Simulation summary

* CaCu2GaGe (Imm2), neutral Ge vacancy, 25-atom cell: DFT (r2SCAN) density of states within about 0.4 eV of the Fermi level 0.373 states/eV per atom
* AlC2GeNb4 (P-6m2, no. 187), neutral niobium-on-germanium antisite, 32-atom cell: BEEF-vdW density of states within about 0.4 eV of the Fermi level 0.429 states/eV per atom
* CuGeSc (P31m, no. 157), tin-for-germanium substitution (next to 3 Cu and 6 Sc), 1 in 9: r2SCAN+SOC density of states within about 0.4 eV of the Fermi level 0.201 states/eV per atom
* NiPdAl2 (P21): DFT (r2SCAN) density of states within about 0.4 eV of the Fermi level 0.325 states/eV per atom, energy of mixing from PdAl and NiAl in the P213 structure 32.75 meV/atom
* AlNTi2 MAX phase, antimony-for-titanium substitution, 1 in 16: OFR2 density of states within about 0.4 eV of the Fermi level 0.449 states/eV per atom
* Ge3Y2Zn6 (P31m, no. 157), neutral germanium self-interstitial, 33-atom cell: EV93 density of states within about 0.4 eV of the Fermi level 0.224 states/eV per atom
* Sc4Si3 (I-43d, no. 220), carbon-for-silicon substitution, 1 in 12: rev-vdW-DF2 density of states within about 0.4 eV of the Fermi level 0.506 states/eV per atom
* Ca6IrSr2 (Fm-3m, no. 225), zirconium-for-calcium substitution, 1 in 24: r2SCAN+SOC density of states within about 0.4 eV of the Fermi level 0.909 states/eV per atom
* CSi3 (P-3m1, no. 164), arsenic-for-silicon substitution (next to 1 C), 16.7% As: hybrid DFT (HSE06) density of states within about 0.4 eV of the Fermi level 0.136 states/eV per atom
* Sc5Ga3 (C2/m), Al substituting for Ga (site 2 of 2), 1 in 12: vdW-DF-C09 density of states within about 0.4 eV of the Fermi level 0.975 states/eV per atom
* Al2CuNiRu2 (P4mm, no. 99): DFT (LDA) density of states within about 0.4 eV of the Fermi level 0.910 states/eV per atom
* GaGe2Sb (I-42d, no. 122), neutral germanium monovacancy, 32-atom cell: DFT (r2SCAN) density of states within about 0.4 eV of the Fermi level 0.066 states/eV per atom